## an extra Bi atom in hydrogenated amorphous silicon carbonitride (SiCN:H) with 39% H, mean over cells' lowest sites
PBEsol on r2SCAN geometries results
remark: not checked against measurements; the glass is a bond-switching model; inside a band
transition level ε(3+/2+) measured from the VBM: -0.38 eV

## (Li, Si)-codoped w-GaN with Li on 4.17% and Si on 8.33% of cation sites, zero stress, one Ga42Si4Li2N48 special quasirandom structure (SQS)
r2SCAN+rVV10 results
Ga effective coordination number: 3.9
average bond length lav of Ga: 1.939 Å
Si effective coordination number: 4.0
average bond length lav of Si: 1.773 Å
Li effective coordination number: 3.8
average bond length lav of Li: 1.996 Å

## CF2 on O-precovered Ru(0001) (quarter monolayer, hcp hollows, 2×2 periodicity), molecularly adsorbed at 0.99 per nm²
r2SCAN+rVV10 results
remark: a lower site may have been missed; at best metastable, as a reacted form is lower in r2SCAN+rVV10
q_ads (Bader, net): -0.44 e
ΔΦ_ads: 0.21 eV

## amorphous HfO2 with 6.7×10¹⁴ OH/cm², H2 adsorbed on a full inhibitor layer of butanethiol (bound by BuSH + OH* → C4H9S* + H2O; 3.3 per nm²), 1.19 nm² supercell
r2SCAN+rVV10 results
remark: one patch of a glass that a learned potential made
μ_cell(after adsorption) − μ_cell(before adsorption), positive for the positive end outward: 0.04 e Å
zero-point correction to the adsorption energy, ΔE_ZPE: 0.05 eV
harmonic-limit adsorption entropy at 250 °C, 1 bar: -71 J/(mol K)